Calculated properties

When hexagonal Au1 Ba1 Zn1 in P63/mmc is calculated with r²SCAN, the gold electric field gradient (Vzz) is 26.2 ×10²¹ V/m² and the ηQ(Au) is 0.00.
When tetragonal In2 Mg1 Ti1 in P4/mmm is calculated with r²SCAN (remark: elastically unstable), the stiffness coefficient c44 is -10.3 GPa.
We ran HSE06 with spin–orbit coupling on holes in the valence band of hexagonal Be1 S1 in P63mc and found that its absolute Seebeck coefficient S(T = 600 K) at doping level N = 1e+18 cm⁻³ is 658 uV/K, its absolute Seebeck coefficient S(T = 600 K) at doping level N = 1e+19 cm⁻³ is 461 uV/K, its absolute Seebeck coefficient S(T = 600 K) at doping level N = 1e+20 cm⁻³ is 274 uV/K and its absolute Seebeck coefficient S(T = 600 K) at doping level N = 1e+21 cm⁻³ is 118 uV/K.
We ran r2SCAN with HSE06 band edges on Zn_i in tetragonal O4 Si1 Zn2 in I-42d (optimal growth conditions for forming the defect) (remark: further charges may be stable) and found that its formation energy in the +1 charge state with the Fermi level at the valence band maximum is 0.30 eV.
We ran r²SCAN on the 197Au Mössbauer effect in monoclinic Au1 Ga1 Ni4 in C2/m and found that its Au quadrupole splitting is 1.05 mm/s, its gold electric field gradient (Vzz) is 9.89 ×10²¹ V/m² and its ηQ(Au) is 0.02.
We ran r2SCAN with spin–orbit coupling on rhombohedral Co3 La2 Sn1 in R-3m and found that its orbital moment of La for a-axis magnetisation is -0.023 Bohr magnetons.
We ran r2SCAN with spin–orbit coupling on Fe2Rh6Pt in C2/m and found that its MAE per unit volume is 0.55 MJ/m³ and its magnetic anisotropy energy (MAE) is 0.21 meV per magnetic atom.
We ran r²SCAN on monoclinic Na2 O7 Ti3 in P21/m (evaluated at temperature T = 300 K) and found that its median free path of the heat carriers is 2.6 nm and its median heat-carrier lifetime is 0.93 ps.
We ran r2SCAN+U+rVV10 on monoclinic Br5 Hg1 Mn1 Rb1 in C2/c and found that its mercury electric field gradient (Vzz) is -20.7 ×10²¹ V/m² and its ηQ(Hg) is 0.36.
When the 197Au Mössbauer effect in monoclinic Au1 B1 Pd3 in C2/m is calculated with r²SCAN, the Au quadrupole splitting is 0.77 mm/s, the gold electric field gradient (Vzz) is 7.23 ×10²¹ V/m² and the ηQ(Au) is 0.00.
We ran HSE06 with spin–orbit coupling on NaCd4P3 in R-3m and found that its intrinsic a-axis thermopower at 300 K is -811 uV/K and its Sc (undoped, 300 K) is -865 uV/K.
We ran r2SCAN+U on rhombohedral C4 Ca1 Ni3 O12 in R32 (evaluated at temperature T = 600 K) and found that its four-phonon scattering as a percentage of all scattering of heat-carrying phonons is 37 and its tunnelling contribution as a percentage of thermal conductivity is 41.
We ran r²SCAN on Zr2Ir5AlB2 in P4/mbm and found that its boron electric field gradient (Vzz) is -0.28 ×10²¹ V/m², its magnitude of the B quadrupole coupling constant is 0.273 MHz and its highest ν_NQR(B) is 0.137 MHz.
When hexagonal Ba3 S7 V2 in P63 is calculated with r2SCAN+rVV10, the rms displacement of Ba along c at 298 K is 0.137 Å, the rms thermal displacement of Ba atoms normal to the c axis at 298 K is 0.114 Å, the rms displacement of V along c at 298 K is 0.089 Å, the rms thermal displacement of V atoms normal to the c axis at 298 K is 0.101 Å, the rms displacement of S along c at 298 K is 0.118 Å and the rms thermal displacement of S atoms normal to the c axis at 298 K is 0.117 Å.
We ran HSE06 with spin–orbit coupling on conduction electrons in tetragonal Ba5 Sn3 in I4/mcm and found that its absolute Seebeck coefficient S(T = 600 K) at doping level N = 1e+20 cm⁻³ is 1 uV/K.
We ran r2SCAN with HSE06 band edges on Ga_Be in monoclinic Be2 O10 P3 Rb1 in C2/c (optimal growth conditions for forming the defect) and found that its energy of defect formation with the Fermi level at the gap centre is 0.79 eV.
We ran HSE06 with spin–orbit coupling on the junction between Al0.5625In0.4375P and Ga0.5Al0.5As, coherently strained to (001)-oriented GaAs and found that its CBM of Ga0.5Al0.5As relative to Al0.5625In0.4375P is 0.227 eV.
When Ni5PdCu6 in Immm is calculated with r2SCAN with spin–orbit coupling, the MAE per unit volume is 0.13 MJ/m³ and the magnetic anisotropy energy (MAE) is 0.028 meV per magnetic atom.
We ran r2SCAN with spin–orbit coupling on FeCoGaSi in F-43m and found that its MAE per unit volume is 0.55 MJ/m³ and its magnetic anisotropy energy (MAE) is 0.15 meV per magnetic atom.
We ran r2SCAN with spin–orbit coupling on monoclinic Cr2 Fe3 Rh4 in C2/m and found that its MAE per unit volume is 0.17 MJ/m³, its magnetic anisotropy energy (MAE) is 0.026 meV per magnetic atom, its magnetocrystalline anisotropy field μ₀H_A is 1.0 T, its dimensionless magnetic hardness (κ) is 1.08 and its upper limit of the energy product is 36 kJ/m³.
We ran r²SCAN on trigonal O6 Pd1 Rh1 Te1 in P-31c and found that its elastic anisotropy index Aᵁ is 1.5.
We ran r2SCAN with HSE06 band edges on W_Ta in rhombohedral Na2 O11 Ta4 in R-3c (6b site (0, 0, 0)) and found that its unpaired-electron count n_unp at a net charge of -3 is 2.
We ran r2SCAN+rVV10 with HSE06 band edges on Cmcm V2B3(010) on Fm-3m PbSe(100) (remark: this method failed a lab check: a barrier's change between two metals on one substrate) and found that its electron Schottky barrier is 0.09 eV and its hole Schottky barrier is 0.06 eV.
When O_Bi in tetragonal Ba4 Bi2 O1 in I4mm (crystallographic site 2a located at 0, 0, 0.53) is calculated with r2SCAN+rVV10 with HSE06 band edges, the Ec − ε(+/0) is 0.05 eV.